Simulation summary

At the r2SCAN level, Hf7ZrO16 [P-1] shows an energy above the convex hull of 0.0 meV/atom, a cohesive energy of the solid of 7.78 eV atom⁻¹, a density ρ of 9.55 g/cm3, a ΔH_f (incl. SOC) of -3.790 eV atom⁻¹ and a SOC-corrected cohesive energy of 7.67 eV atom⁻¹.
According to r²SCAN with spin–orbit coupling, Cu2SiSeS2 [Imm2] (remark: The undoped crystal's own electrons and holes change the coefficient by 10 μV/K or more up to 10¹⁹ per cm³ at 600 K and up to 10²⁰ at 900 K, and the second set's often at heavier doping and lower temperature too. Those values, of which some even have their sign reversed, hang on the gap, and on giving electrons and holes the same relaxation time. r2SCAN usually makes a gap too narrow. HSE06 gives these bands a gap of 1.26 eV) has a Seebeck tensor component S_cc at 300 K without doping of 167 uV/K, a Seebeck tensor component S_cc at 600 K without doping of 162 uV/K and a Seebeck tensor component S_cc at 900 K without doping of 140 uV/K.
At the r²SCAN+rVV10 level, Ba2ZnS3 [Pnma] shows a lattice vibrational free energy at 50 K of 29 meV/atom, a lattice vibrational free energy at 100 K of 25 meV/atom, a lattice vibrational free energy at 200 K of 4 meV/atom, a lattice vibrational free energy at 298 K of -28 meV/atom, a lattice vibrational free energy at 600 K of -168 meV/atom and a lattice vibrational free energy at 1000 K of -414 meV/atom.
At the r2SCAN level, rhombohedral LiYSeS [#160] shows an isochoric specific heat capacity (298 K) of 0.453 J/g·K.
At the HSE06 with spin–orbit coupling level, electrons in Cu2CdGeTe3S [Cm] shows a thermopower at 600 K for a doping level of 1e+18 cm⁻³ of -435 uV/K, a thermopower at 600 K for a doping level of 1e+19 cm⁻³ of -247 uV/K and a thermopower at 600 K for a doping level of 1e+20 cm⁻³ of -104 uV/K.
According to r²SCAN+U, orthorhombic calcium manganite has an O a-axis RMS displacement at 298 K of 0.076 Å, a √⟨u_b²⟩ of O at 298 K of 0.074 Å and a square root of the c-axis mean-square displacement (MSD) of O at 298 K of 0.072 Å.
According to r²SCAN+rVV10, CoTeSe2 [P21/m] (remark: without LO-TO splitting) has an ω_max(Γ) of 266 cm-1.
According to r²SCAN with spin–orbit coupling, p-type conduction in orthorhombic InGaAlSb3 [#44] (remark: The undoped crystal's own electrons and holes change the coefficient by 10 μV/K or more up to 10¹⁸ per cm³ at 600 K and up to 10¹⁹ at 900 K, and the second set's often at heavier doping and lower temperature too. Those values, of which some even have their sign reversed, hang on the gap, and on giving electrons and holes the same relaxation time. r2SCAN usually makes a gap too narrow. HSE06 gives these bands a gap of 0.72 eV) has a thermopower at 300 K for a doping level of 1e+18 cm⁻³ of 363 uV/K, a thermopower at 300 K for a doping level of 1e+19 cm⁻³ of 200 uV/K and a thermopower at 300 K for a doping level of 1e+20 cm⁻³ of 77 uV/K.
At the r²SCAN+rVV10 level, tetragonal AgAlSnSe4 [#82] shows an isochoric specific heat capacity (298 K) of 0.287 J/g·K.
At the r²SCAN+rVV10 level, ZrSe2 [P63mc] shows an atomic volume of 26.0 Å3/atom.
According to r2SCAN, calcium carbonate-IIIb [#2] has an rms vibrational amplitude of calcium along a single axis at T = 0 K of 0.049 Å, an rms vibrational amplitude of carbon along a single axis at T = 0 K of 0.052 Å and an rms vibrational amplitude of oxygen along a single axis at T = 0 K of 0.065 Å.
Measurements on BaTe (Fm-3m) find an electronic permittivity of 5.66 (rock-salt) and a refractive index of 2.44 (at 589 nm). At the HSE06 level, rock-salt BaTe [Fm-3m] shows a high-frequency relative permittivity of 5.27, a refractive index of 2.30, a birefringence of 0.000, a below-bandgap Fresnel reflectance of 0.155 and an electronic polarisability of 12.1 Å³ per formula unit.